compound  system  method  remark  result
the aqueous cleavage of the Si-C bond of Si(CH2SiH3)2(OH)-CH2SiH3 (a cluster model of SiC or SiCO) by F⁻  3 further explicit waters, etchant at 1 mol/L, an alternative to the lowest path found, direct path with no adduct  ωB97M-V/SMD//B3LYP-D4  this method missed its lab check  maximum Gibbs energy rise from the reactants or any minimum to a later transition state at 25 °C 146.0 kJ/mol
bare amorphous InGaZnO4  surface O atom (bonded to 2 Ga, and to Si of the adsorbate; 0.2 Å below the adsorbate-free surface's top heavy atom) beside intact adsorbed Si(OEt)4, coverage 0.86 per nm²  r2SCAN+rVV10  one small patch, and a learned potential made the glass; at best metastable, as a reacted form is lower  minimum O–Ga bond length 1.83 Å; maximum O–Ga bond length 2.17 Å; O(surface)-Si(adsorbate) bond distance 1.68 Å